Calculated properties

reaction MoI4(g) + Si3H8(g) → MoSi2(s) + SiI4(g) + 4 H2(g); r2SCAN+rVV10//rev-vdW-DF2 (remark: this method missed its lab check, putting depositions too far uphill); reaction energy (electronic): -3.43 eV; ΔG_rxn (200 °C, each gas at 1 bar): -4.69 eV; ΔG_rxn (300 °C, each gas at 1 bar): -4.92 eV; ΔG_rxn (400 °C, each gas at 1 bar): -5.16 eV
(113) twin boundary in C54 TiSi2 decorated with N interstitials, 1.4 solute atoms per square nanometre, a-axis shortest, c-axis longest; LAK + Landauer transport (remark: the same calculation in r2SCAN missed its lab check on pure metals' clean boundaries; may not be converged); solute-induced increase in specific grain boundary resistance: 0.2 fΩ m²; resistance-area product: 1.86 fΩ m²; mean reflection coefficient for electrons: 52.9 %; Landauer–Büttiker conductance per unit area: 0.2845 ×10¹⁵ S/m²
gaseous ZrPhCl3, name: trichloro(phenyl)zirconium; PBE0-D3(BJ)//ωB97X-D3(BJ) (remark: not checked against measurements); vertical ionization energy: 9.39 eV; adiabatic ionization potential: 8.77 eV; vertical first electron affinity: 1.13 eV; electron affinity (adiabatic): 1.41 eV; first VDE of the corresponding monoanion: 1.85 eV
dissociative ionization of gaseous FeO by electron impact to give Fe + O⁺ + 2 e⁻; CCSD(T)//ωB97X-D3(BJ) (remark: not checked against measurements; some of this molecule's thresholds have a large triples correction); thermochemical onset at 0 K: 17.56 eV
C at the Σ9 (221)[1-10] symmetric tilt grain boundary in bcc Mo, 1.12 solute atoms per nm²; GGA-PBEsol (remark: the same calculation in r2SCAN missed its lab check); E_seg at the most stable site (reference: most stable site in bulk Mo, negative = bound): -2.19 eV
cubic boron arsenide, Sb_B, defects of charge +2 at 1 × 10²⁰ cm⁻³, no scattering by free electrons or holes; HSE06 (partly with r2SCAN force constants) + T-matrix and Boltzmann transport (remark: the same calculation in r2SCAN missed its lab check on dopants that give free carriers; from a small supercell, whose images affect the defect strongly); mean inverse phonon lifetime at 1.5 THz from the defect mass difference alone: 0.60 ns⁻¹; mean inverse phonon lifetime at 2 THz from the defect mass difference alone: 2.5 ns⁻¹; mean inverse phonon lifetime at 3 THz from the defect mass difference alone: 35 ns⁻¹; mean inverse phonon lifetime at 4 THz from the defect mass difference alone: 130 ns⁻¹; mean inverse phonon lifetime at 6 THz from the defect mass difference alone: 37 ns⁻¹; mean inverse phonon lifetime at 8 THz from the defect mass difference alone: 47 ns⁻¹
monoclinic (P21/c) HfO2 with Al on 6.25% of the cation sites and compensating vacancies on 1.56% of the O sites, clamped to the polar phase's (111) plane at 0% biaxial strain, in its own lowest orientation, one quasi-random Hf30Al2O63 cell; r2SCAN+rVV10 (remark: the monoclinic phase is strongly distorted); cell volume normalized per cation site: 34.56 Å³; average in-plane stress (positive = tensile, negative = compressive): 3.0 GPa
C6H5C2H5 adlayer on Ru(10-15), 1.35 nm² cell, PhEt: ethylbenzene; optB88-vdW//rev-vdW-DF2 (remark: not checked against measurements); mean adsorption energy per adsorbate at 0.7 per nm² (negative values mean binding): -2.55 eV; mean adsorption energy per adsorbate at 1.5 per nm² (negative values mean binding): -2.48 eV; mean adsorption energy per adsorbate at 2.2 per nm² (negative values mean binding): -2.17 eV; mean adsorption energy per adsorbate at 3.0 per nm² (negative values mean binding): -1.95 eV
free-standing (-111) slab of monoclinic (P21/c) ZrO2 with 5 cation layers, with 1 adsorbed HCl per face in a 44 Å² surface unit cell; r2SCAN+rVV10 (remark: not checked against measurements); cation interlayer distance d_1,2, counted from the surface and averaged over the two sides of the slab: 3.142 angstrom; cation interlayer distance d_2,3, counted from the surface and averaged over the two sides of the slab: 3.162 angstrom
SiGe [F-43m], recoiling Si atom, bonded to 4 Ge, 144-atom cell at 0 K, kicked along [1 1 0.17], 28° from pointing at a bonded neighbour, on a line that passes 0.5 Å from the Si atom 3.9 Å ahead; r2SCAN molecular dynamics; max. KE of any other atom (E_PKA = 42.8 eV): 8.3 eV
subsurface C_i in NbSi2(10-12) (Si termination), C in its lowest-energy position at depths up to 2.15 Å, 1.0 atoms nm⁻²; rev-vdW-DF2 (remark: this method missed its lab check on pure metals; a host atom moved far off its site); energy of absorption of carbon with respect to gaseous CH4 minus 2 H2 (negative when exothermic): 2.37 eV; energy relative to the C adatom: 0.61 eV
amorphous In-Ga-Zn oxide (In:Ga:Zn = 5:1:6), O vacancy holding one H (charge 0; as H on metal; the missing O was bonded to 2 In and 2 Zn; nearest metals Zn at 1.9 Å, Zn at 2.1 Å, In at 2.1 Å, In at 2.3 Å and In at 3.7 Å); LAK on r2SCAN geometries (remark: not checked against measurements; a learned potential made the glass; this form is never the stable one in HSE06); RMS field spread σ_B of the whole In, Ga and H EPR hyperfine pattern about its center of gravity: 229.0 mT; standard deviation of the full EPR spectrum due to In, Ga and H hyperfine splittings excluding the largest-contributing nucleus: 122.2 mT; normalized participation ratio of the spin density (~160-atom cell): 0.068